DFT results

At the PBE level, ordered Ba0.5Sr0.5Hf0.5Ti0.5O3 (F-43m) (remark: doubtful) shows a directional harmonic mean hole mass ⟨1/m_h*⟩⁻¹ of 1.227 mₑ.
According to LDA, a 2D sheet of ordered SnSe0.5S1.5 (P-3m1) (2-layer-thick film) has an E_vac − E_VBM of 6.59 eV.
According to MACE-MPA-0+D3(BJ) (machine-learned potential), ZrS2 (Pca21) has a heat of formation of -1.57 eV/atom. When ZrS2 (α, P-3m1) is measured, the formation enthalpy is -577.39 kJ/mol (298 K).
At the PBEsol level, Be4NiSi (F-43m) shows a lattice parameter a of 5.934 Å.
At the PBE level, the (001) facet of α-tantalum (d_slab = 21.3 Å) shows a density of states within about 0.2 eV of the Fermi energy of 1.113 states/eV per atom.
According to PBEsol, LiCoAs (P4/nmm) has a volume of 13.8 Å3/atom.
According to PBE+D2, a 2D sheet of β-zirconium nitride chloride (1L) has a CBM depth below vacuum of 4.76 eV.
At the LDA level, a 2D sheet of indium monotelluride (P6_3/mmc) (1L) shows a CBM depth below vacuum of 4.00 eV.
At the PBE0 level, a Pb(Bi) center (site 1 of 3) in nevskite (bismuth monoselenide) (site fraction 1/18) (remark: doubtful: the step to a band edge, which was taken from another method's bands, may not hold here) shows a theoretical energy separation between the highest filled and lowest empty states of 0.000 eV.
At the SevenNet-0 (machine-learned potential) level, Al2SbP (P-4m2) shows an enthalpy of mixing ΔH_mix from the F-43m end members AlP and AlSb of 68.59 meV atom⁻¹.
At the PBEsol level, Cu7AuAg4Sn4 (P-43m) shows a density of states within about 0.4 eV of the Fermi energy of 0.226 states/eV per atom.
According to PBEsol, the (11-20) facet of Cd2NF (R-3m) (d_slab = 6.9 Å) has a work function Φ of 4.56 eV.
According to SCAN, the (010) facet of ordered In0.8Ga0.2P0.8As0.2 (Cm) (d_slab = 6.2 Å) has a CBM depth below vacuum of 4.63 eV.
At the PBEsol level, the (100) facet of C54 titanium digermanide (d_slab = 6.2 Å) shows a work function Φ of 4.08 eV.
According to revPBE, the (010) facet of ordered Sn0.5Ge0.25Si0.25 (Cm) (d_slab = 11.0 Å) (remark: doubtful) has a density of states within about 0.2 eV of the Fermi energy of 0.385 states/eV per atom.
According to PBE, the (010) facet of CoNiGeSi (Pmn2_1) (d_slab = 15.9 Å) has a ⟨d_NN⟩ of 2.315 Å, a geometric slab thickness excluding atomic radii of 15.17 Å and a smallest interatomic separation of 2.263 Å.